Compound; Symmetry; System; observed; Functional; Remark; Result
orthorhombic Lu₃RuO₇; #38; -; -; DFT (r2SCAN); -; "phonon free energy Fph(50 K) 61 meV atom⁻¹; phonon free energy Fph(100 K) 59 meV atom⁻¹; phonon free energy Fph(200 K) 48 meV atom⁻¹; phonon free energy Fph(298 K) 30 meV atom⁻¹; phonon free energy Fph(600 K) -65 meV atom⁻¹; phonon free energy Fph(1000 K) -246 meV atom⁻¹"
rhombohedral BiInSe₂; #160; at a temperature of 300 K; -; r2SCAN+rVV10; -; "phonon frequency below which 50% of the heat is carried 27 cm^-1; phonon frequency below which 90% of the heat is carried 81 cm^-1"
beta-NaAlO₂; -; -; -; DFT (r2SCAN); without LO-TO splitting; highest optical phonon frequency at Γ 876 cm^-1
α-BaAl₂Ge₂; -; n-type carriers; -; r2SCAN+SOC; The undoped crystal's own electrons and holes change the coefficient by 10 μV/K or more up to 10²⁰ per cm³ at 300 K, up to 10²⁰ at 600 K and up to 10²⁰ at 900 K, and the second set's often at heavier doping and lower temperature too. Those values hang on the overlap, and on giving electrons and holes the same relaxation time. r2SCAN can close a real gap. HSE06 gives these bands no gap; "thermopower S with 1e+18 carriers/cm³ at 900 K -30 μV/K; thermopower S with 1e+19 carriers/cm³ at 900 K -33 μV/K; thermopower S with 1e+20 carriers/cm³ at 900 K -57 μV/K; thermopower S with 1e+21 carriers/cm³ at 900 K -54 μV/K"
monoclinic Ga₂V₄O₉; #15; -; -; r2SCAN+U; -; "1D u_rms(Ga) at 298 K 0.062 Å; 1D u_rms(V) at 298 K 0.059 Å; 1D u_rms(O) at 298 K 0.069 Å"
rhombohedral Sc₂Te₃; #148; -; -; r2SCAN+rVV10; -; "max. phonon frequency 281 cm^-1; average phonon frequency ⟨ω⟩ 136 cm^-1; Debye temperature from the mean phonon frequency 260 K; max. phononic bandgap width 19 cm^-1; zero-point energy correction 25.2 meV atom⁻¹; specific heat cv at 298 K 0.253 J/(g K)"
wurtzite InN; P63mc; -; Debye temperature = 660 K (wurtzite, calorimetric, calorimetry); DFT (r2SCAN); -; "average phonon frequency ⟨ω⟩ 333 cm^-1; Debye temperature from the mean phonon frequency 639 K; max. phononic bandgap width 211 cm^-1; zero-point energy correction 62.0 meV atom⁻¹; specific heat cv at 298 K 0.301 J/(g K)"
AgGeF5; C2/c; -; -; DFT (r2SCAN); has imaginary modes; "most negative phonon frequency -43 cm^-1; max. phonon frequency 726 cm^-1; zone-center wavenumber νLO of the highest longitudinal mode 726 cm^-1"
cubic BaCaAuSb; #216; -; -; r2SCAN+rVV10 and r2SCAN; -; "frequency of the strongest IR mode 116 cm^-1; intensity of the strongest IR band 874 km/mol; summed IR intensity ΣI_IR 1305 km/mol; max. polar LO freq. 157 cm^-1"
orthorhombic YAsS; #62; -; -; DFT (r2SCAN); -; "phonon free energy Fph(50 K) 33 meV atom⁻¹; phonon free energy Fph(100 K) 31 meV atom⁻¹; phonon free energy Fph(200 K) 14 meV atom⁻¹; phonon free energy Fph(298 K) -13 meV atom⁻¹; phonon free energy Fph(600 K) -139 meV atom⁻¹; phonon free energy Fph(1000 K) -365 meV atom⁻¹"
monoclinic InSeS; #14; -; -; r2SCAN+rVV10; without LO-TO splitting; highest optical phonon frequency at Γ 345 cm^-1
TaGe2; P6222; -; -; DFT (r2SCAN); -; "free-carrier plasma frequency 3.9 eV; root mean square electron velocity on the Fermi surface 0.47 ×10⁶ m/s; N_↑(EF) + N_↓(EF) 0.42 per eV per atom; λ 0.61; electron-phonon coupling parameter for transport 0.59; phonon energy at which the cumulative transport electron-phonon coupling reaches half its total 16 meV"